Computed values

formula & case & method & remark & average bond-vector change from doping in the 1-from-surface cation layer, both-face mean [Å] & average bond-vector change from doping in the 2-from-surface cation layer, both-face mean [Å] & average bond-vector change from doping in the 3-from-surface cation layer, both-face mean [Å] \\
\hline
substrate-free Hf$_{0.5}$Zr$_{0.5}$O$_{2}$ film 6 cation layers thick, cut parallel to the (101) plane of the tetragonal P42/nmc crystal & indices on a 3.6×3.6×5.2 Å cell, alternating Hf and Zr planes, no adsorbates, 2 Nd substituting Hf plus 1 O vacancy per 45 Å² supercell, dopants in the mid-film layers & r2SCAN+rVV10 & not checked against measurements; includes the doped film's leaving its phase & 0.52 & 0.52 & 0.51 \\